{"compound": "TlBSe3", "space_group": "Cc", "method": "HSE06, on the structure from r2SCAN+rVV10, of the electrons alone, at long wavelengths", "Δn (HSE06)": 0.315, "n_HSE06": 2.694}
{"compound": "LaMgSnH", "space_group": "P4/nmm", "method": "r2SCAN meta-GGA", "heat of formation [eV atom⁻¹]": -0.73}
{"compound": "Ca3Al", "space_group": "Pm-3m", "method": "r2SCAN meta-GGA", "rms group velocity of electrons at the Fermi energy [10⁵ m/s]": 3.19, "a-axis plasma frequency [eV]": 2.83, "ωp,b [eV]": 2.83, "plasma energy along the c direction [eV]": 2.83}
{"compound": "Ca2Al2O5", "space_group": "Ima2", "method": "r2SCAN+rVV10", "V/N [Å³ per atom]": 11.2}
{"compound": "BeCdGe2As4", "space_group": "I-42m", "system": "(211) surface", "method": "r2SCAN+rVV10", "surface energy γ [J m⁻²]": 0.82}
{"compound": "CdSc2S4 thiospinel", "method": "r2SCAN meta-GGA", "V/N [Å³ per atom]": 22.3}
{"compound": "Ni2Co(PO4)2", "space_group": "P21", "method": "r2SCAN+U", "remark": "without LO-TO splitting", "ω_max(Γ) [cm-1]": 1136}
{"compound": "Bi3OTe3", "space_group": "P63/m", "method": "r2SCAN+rVV10", "V/N [Å³ per atom]": 32.5}
{"compound": "(101) BaAg2Sn2 surface", "space_group": "I4/mmm", "method": "r2SCAN+rVV10", "surface energy γ [J m⁻²]": 0.87}
{"compound": "chalcopyrite silver aluminium selenide", "space_group": "I-42d", "method": "G0W0 from r2SCAN, with spin-orbit coupling where it matters, averaged at 300 K, over all directions", "mean G₀W₀ electron effective mass [m_0]": 0.167}
{"compound": "Zn2TiON2", "space_group": "Cmc21", "method": "HSE06 hybrid DFT", "computed Eg (direct) [eV]": 3.37}
{"compound": "Nb4CoGe", "space_group": "P4/mcc", "method": "r2SCAN meta-GGA", "V/N [Å³ per atom]": 16.3}
{"compound": "YZr3Al8", "space_group": "R3m", "method": "r2SCAN meta-GGA", "V/N [Å³ per atom]": 18.2}
{"compound": "ordered HfGe0.25Si0.75", "space_group": "P21/m", "method": "r2SCAN meta-GGA", "net magnetic moment μ [μB/atom]": 0.00}
{"compound": "Be2InSbN4", "space_group": "Pmn21", "method": "r2SCAN meta-GGA", "compression modulus [GPa]": 165}
{"compound": "Rb2GeBr2F4", "space_group": "I4/mmm", "method": "HSE06 hybrid DFT", "computed Eg (direct) [eV]": 4.84}
{"compound": "Sc3Ti2N4", "space_group": "C2/m", "method": "r2SCAN meta-GGA", "density ρ [g/cm3]": 4.45, "E_hull (compound itself excluded from the hull) [meV per atom]": 40, "E_coh [eV atom⁻¹]": 6.40, "total DOS at the Fermi energy [per eV per atom]": 0.33}
{"compound": "CePdIn4", "space_group": "Cmcm", "system": "(111) surface", "method": "r2SCAN meta-GGA", "work function φ [eV]": 3.70}
{"compound": "FeSiB", "space_group": "Cmcm", "method": "r2SCAN meta-GGA", "net magnetic moment μ [μB/atom]": 0.83}
{"compound": "ordered Ga1.5Al0.5O3", "space_group": "P-1", "method": "HSE06 hybrid DFT", "V/N [Å³ per atom]": 10.2}
{"compound": "Nd2IrAg", "space_group": "P21/m", "system": "(100) surface", "method": "r2SCAN meta-GGA", "surface energy γ [J m⁻²]": 0.84}
{"compound": "arsenopyrite-type RuSbTe", "method": "r2SCAN+rVV10", "heat of formation [eV atom⁻¹]": -0.37}
{"compound": "IrTe6Cl3", "space_group": "R-3c", "method": "strained cells' levels (r2SCAN, without spin-orbit coupling)", "hole deformation potential [eV]": 3.2}
{"compound": "Cs2Se3", "space_group": "Cmc21", "method": "HSE06 hybrid DFT", "computed band gap Eg [eV]": 1.65}